First-principles data

When the gas-phase protolysis ScCp3 + HCOOH → Sc(HCOO)Cp2 + CpH is calculated with ωB97M-V//ωB97X-D3(BJ) (remark: this method missed its lab check on activation energies), the activation enthalpy at 298 K (from separated reactants, singlet path) is -50.1 kJ/mol.
When the gas-phase reaction Ti(NEt2)4 + NH3 → Ti(NH2)(NEt2)3 + HNEt2 is calculated with ωB97M(2)//PBE0-D3(BJ) (remark: not checked against measurements; the barrier from the reactants' complex may be much higher), the activation enthalpy at 298 K (one step, from separated reactants) is 59.3 kJ/mol.
We ran PBE0-D3(BJ)//ωB97X-D3(BJ) on the gas-phase insertion SiH(N(CH3)2)3 + SiH2 → CH3N(CH3)Si(N(CH3)2)(SiH3)N(CH3)CH3 (remark: the same calculation in ωB97M-V missed its lab check on activation energies) and found that its activation enthalpy at 298 K (from separated reactants, singlet path) is -93.8 kJ/mol.
When the SiH₃SiH₂ + H₂ abstraction channel of the gas-phase H + Si₂H₆ reaction is calculated with ωB97M-V//ωB97X-D3(BJ) (remark: this method missed its lab check on activation energies), the activation enthalpy at 298 K (from separated reactants, doublet path) is 11.8 kJ/mol.